DFT results

Crystal; Symmetry; Case; Functional; Seebeck coefficient at 600 K (doping 1e+18 per cm³) [μV/K]; Seebeck coefficient at 600 K (doping 1e+19 per cm³) [μV/K]; Seebeck coefficient at 600 K (doping 1e+20 per cm³) [μV/K]; Seebeck coefficient at 600 K (doping 1e+21 per cm³) [μV/K]
hexagonal AuGeY; P63mc, No. 186; negative charge carriers (e⁻); HSE06+SOC; -25; -27; -41; -80